| crystal | symmetry | theory | result |
|---|---|---|---|
| tristrontium tungstate | #148 | HSE06 | calculated least direct gap 4.81 eV; calculated band gap with spin-orbit coupling 4.76 eV; density 5.65 g/cm³; energy above competing phases -26 meV/atom |
| Ir₂BiO₆ | #162 | HSE06 | calculated least direct gap 0.79 eV |